Calculated properties

- orthorhombic Co1 Pd5 (space group Cmmm, #65), (100)-oriented surface, film thickness 3.8 Å: HSE03 (remark: doubtful: it includes the strain energy of another functional's geometry) surface energy 1.52 J/m²
- tetragonal Au1 Zr8 (space group I4/mmm, #139), (100)-oriented surface, film thickness 9.5 Å: r2SCAN+SOC surface energy 1.80 J/m²